Task: estimate the DFT (PBEsol) result for monoclinic Co₂La₆N in C2/m.
Answer: lowest optical phonon at the zone centre (negative if imaginary) 38.62 cm⁻¹